First-principles data

compound & system & functional & Ta-O Wiberg bond order (bond to the leaving group) \\
\hline
INT1 for aqueous H2O2-mediated Ta–O cleavage in TaO(OH)2–OTaO(OH)2 (Ta2O5 cluster model), with the O–O bond of H2O2 unbroken & 3 further explicit waters, etchant at 1 mol/L, a path on which the metal first binds the new group; at this point: with the bond whole and a new group other than water on the metal & ωB97M-V/SMD//B3LYP-D4 & 0.88 \\